DFT results

According to DFT (LDA), Mo2NbSi6 (space group C2/m) (remark: doubtful: it includes the strain energy of another functional's geometry) has a formation energy from the elements of -0.55 eV atom⁻¹.
According to PBE+U, Eu2PbBi2 (space group Ibam) has a formation energy from the elements of -0.53 eV atom⁻¹.